Simulation summary

AgCuPtSn (F-43m) by LDA -> average DOS within approximately ±0.2 eV of the Fermi level 0.339 states/eV per atom, average v<sub>F</sub> 9.702 10⁵ m/s